First-principles data

## (101) surface of α-cristobalite SiO2 with 4.9 Q³ silanols/nm², band of the Ru-N stretch of NH bonded to N and Ru (one mode per cell) at the reacting site after the step O-Ru(EtCp)* + N2H4 → O-Ru(NHNH2)* + EtCpH (earlier: Ru(EtCp)(dmpd) binds at O-H and loses dmpd as Hdmpd; dmpd = 2,4-dimethylpentadienyl), lateral cell size 1.6 nm²
DFT-PBEsol results
remark: the product may have lower forms
d_avg of the bonds involved in the stretching mode: 1.993 Å

## H-saturated Si(100)-2×1 (two H per dimer, one on each Si), band of the antisymmetric N-C stretch of CH3 bonded to N (2 modes per cell) at the reacting site after the step Si-H* + HfCp(NMe2)3 → Si-Hf(C5H5)(NMe2)2* + HNMe2, lateral cell size 1.2 nm²
r²SCAN+rVV10 results
remark: the product may have lower forms
d_avg of the bonds involved in the stretching mode: 1.448 Å
Cartesian IFC between the bonded atoms in the bond direction: 20.2 eV/Å²
participation of the named motion in the band: 80 %

## a-HfO2 with 6.7 surface OH sites per nm², band of the O-H stretch of OH bonded to two Hf (2 modes per cell) at the reacting site before the step O-H* + MoO2Cl2 → O-MoO2Cl* + HCl, lateral cell size 1.2 nm²
rev-vdW-DF2 results
remark: one small patch, and a learned potential made the glass
d_avg of the bonds involved in the stretching mode: 0.972 Å

## a-InGaZnO4 with 6.9 surface OH sites per nm², band of the Ga-O stretch of O bonded to Ga and Si (one mode per cell) at the reacting site before the step O-SiH2(NEt2)* + H2O → O-SiH2(OH)* + HNEt2 (earlier: SiH2(NEt2)2 binds at O-H and loses NEt2 as HNEt2), lateral cell size 1.2 nm²
r²SCAN+rVV10 results
remark: one small patch, and a learned potential made the glass
d_avg of the bonds involved in the stretching mode: 1.807 Å
Cartesian IFC between the bonded atoms in the bond direction: 16.6 eV/Å²
participation of the named motion in the band: 59 %

## β-Si3N4(0001) with 6.0 OH/nm² and 6.0 NH/nm², band of the O-H stretch of hydrogen-bonded OH bonded to Si (one mode per cell) at the reacting site after the step O-H* + SiMe3(NMe2) → O-SiMe3* + HNMe2, lateral cell size 1.5 nm²
rev-vdW-DF2 results
remark: the product may have lower forms
d_avg of the bonds involved in the stretching mode: 0.989 Å

## bare Ru(0001) surface, band of the Si-H stretch of SiH bonded to three Ru (one mode per cell) at the reacting site before the step SiH3* → SiH2* + H* (earlier: SiH4 dissociates at its bond to H), lateral cell size 1.0 nm²
r²SCAN+rVV10 results
remark: other bonds also changed, which the equation doesn't show
d_avg of the bonds involved in the stretching mode: 1.482 Å
Cartesian IFC between the bonded atoms in the bond direction: 17.0 eV/Å²